Calculated properties

Calculations on the (11-20) surface of Pd3Au2In2Sn in R3m (8.8 Å film) with HSE06 (remark: doubtful: the cells may differ in a second way, such as a distortion that only some of them made, so their differences needn't come from the stated change) yield a density of states within about 0.2 eV of the Fermi level of 0.334 states/eV per atom.
With PBEsol+D3, we obtain for NaLiInGaS4 in I-4, No. 82 a hole mass (harmonic mean over directions) of 0.878 m_e.
Calculations on Ta(Nb) in Nb3Mo4 in R-3, No. 148 (with 16.7% tantalum) with PBEsol yield a density of states within about 0.4 eV of the Fermi level of 0.605 states/eV per atom.
Calculations on Pd3Se2 in Cmcm, No. 63 with PBEsol yield an energy of formation of -0.26 eV/atom.
With PBEsol, we obtain for a neutral Al-on-In antisite (site 2 of 5) in In5Al3P7Sb in Pm (32-atom cell, from the pure elements) a defect formation energy of -0.71 eV.
With PET-OMat-S (machine-learned potential), we obtain for TiTa in Cmmm, No. 65 an energy of formation of 0.08 eV/atom.
Calculations on a neutral H interstitial in ZnSn2 in Fm-3m (24-atom cell) with HSE06 (remark: doubtful) yield a density of states within about 0.4 eV of the Fermi level of 0.331 states/eV per atom.
With r²SCAN, we obtain for the (11-20) surface of VPdS2 in P-6m2 (9.2 Å film) a density of states within about 0.2 eV of the Fermi level of 0.569 states/eV per atom.
With r²SCAN, we obtain for Ga4PAsSb2 in Amm2, No. 38 a lattice constant a of 4.134 Å, a lattice constant b of 8.265 Å and a lattice constant c of 11.71 Å.
Calculations on Au(Mg) in Sr-åkermanite (strontium magnesium disilicate) (1/4 substitution) with GW (G0W0 from r²SCAN) yield a calculated gap between filled and empty levels of 2.857 eV.
Calculations on Zn2SnSe2S2 in P2, No. 3 with r²SCAN yield an energy of formation of -0.68 eV/atom.
With optB88-vdW, we obtain for a neutral Te vacancy in Ir2AuTe4 in Fd-3m (56-atom cell, from the pure elements) (remark: doubtful: it includes the strain energy of another functional's geometry) a defect formation energy of 2.91 eV.
With PBEsol, we obtain for Ac2Cd2AsPO2 in Imma, No. 74 a hole mass (harmonic mean over directions) of 0.274 m_e and an energy of mixing from AcCdPO and AcCdAsO in the P4/nmm structure of 1.633 meV/atom.
With HSE06, we obtain for the (10-10) surface of Ga2AlAs3 in P31m (12.0 Å film) an electron affinity of 3.75 eV.
With vdW-DF, we obtain for NbTi5C6 in P-3m1 a density of states within about 0.4 eV of the Fermi level of 0.221 states/eV per atom.
Calculations on a sheet of CuC2NH2Br in P-1 (2 layers) with PET-OMAD-S+D3(BJ) (machine-learned potential) yield a cleavage energy of 0.37 J/m2.